We ran HISS on near-interfacial V_O defect with one N atom added, a-HfO2 on a-SiO2 (1.2 Å deep in a-HfO2, measured from interface 1) (remark: one site in one model; a metastable level in HSE06; a nearby site is lower; a lower state of another sort isn't counted; includes a wider rearrangement of the stack; an unsure charge correction; the same calculation in HSE06 missed its lab check) and found that its (+4/+3) charge transition level above the a-HfO2 VBM is 2.18 eV.